Computed values

Ga6Au5Ag3 [Amm2] was studied in DFT-r2SCAN (remark: doubtful: the cell and its end members may not have kept one structure), where its mixing energy relative to Ag4Ga3 and Au4Ga3 in the I4mm structure equals -44.23 meV/atom.